Calculated properties

[r2SCAN+rVV10] Bi4Sb2Se4Te5 (space group Cm, monoclinic): hole mass (harmonic mean over directions) = 0.241 m_e